Task: estimate the Stillinger-Weber (force field) result for Cd3HgZn3S7 (space group R3m, #160).
Answer: bulk modulus B_0 78 GPa

Q: What does PET-MAD-S 1.6 (machine-learned potential) give for InGaAl2Sb4 (space group Amm2)?
A: The bulk modulus B_0 is 47 GPa.

Q: What does DFT (PBEsol) give for HfZr2TiN4 (space group Pmm2)?
A: The bulk modulus B_0 is 270 GPa.

Task: estimate the DFT (PBEsol) result for SrAgSi3 (space group I4mm, #107).
Answer: bulk modulus B_0 81 GPa

Task: estimate the DFT (PBEsol) result for ordered In0.8Al0.2N (space group Imm2, #44).
Answer: bulk modulus B_0 146 GPa

Q: What does DFT (PBEsol) give for Pd3MgIn2 (space group P-3m1, #164)?
A: The bulk modulus B_0 is 131 GPa.

Q: What does PET-OMAD-S (machine-learned potential) give for MgCd2C3N6 (space group C2/m)?
A: The bulk modulus B_0 is 95 GPa.

Q: What does optB88-vdW give for Pb3SnSeTe3 (space group P4/mmm)?
A: The bulk modulus B_0 is 40 GPa.